* Nb₈Ti₃AlMo₄ (space group Pm3̄m, #221): LDA N(E) within ~0.4 eV of E_F 1.161 states/eV per atom
* YScSe (space group P4/nmm, #129), lattice fixed to that of YScTe: PBEsol bulk modulus K 39 GPa
* PS₂ (space group P3̄m1, #164), lattice fixed to that of AsS₂: LDA N(E) within ~0.2 eV of E_F 0.432 states/eV per atom, mean magnitude of the group velocity on the Fermi surface 5.659 10⁵ m/s
* lithium niobate-type magnesium metatitanate, ε_biax = +2% in the (0001) plane, all other strains zero: PBEsol hole effective mass m_h* harmonically averaged over directions 2.109 m₀, elastic strain energy 10.75 meV per atom, average in-plane normal stress (+ tensile, − compressive) 8.096 GPa
* LaPd6Bi (space group P4/mmm): OFR2 atomic volume 17.5 Å^3/atom
* Sr₂AgCuS₂F₂ (space group P4̄m2, #115): PBEsol (remark: doubtful) hole effective mass m_h* harmonically averaged over directions 0.832 m₀
* MgLa₄Ag₂Zn (space group R3̄m, #166): HSE06 N(E) within ~0.2 eV of E_F 0.926 states/eV per atom, VRH shear modulus G 16.29 GPa, Hill-averaged Young's modulus 43.54 GPa, C11 72.74 GPa, C12 36.27 GPa, C13 25.76 GPa
* Mg₄CoCu₃ (space group P4/mmm, #123): r²SCAN C13 58.56 GPa, C33 106.9 GPa, C44 68.52 GPa, largest atomic spin magnetic moment 1.574 Bohr magnetons, Voigt-Reuss-Hill Poisson ratio ν_VRH 0.248, aggregate compressional wave velocity V_P 5.317 km s⁻¹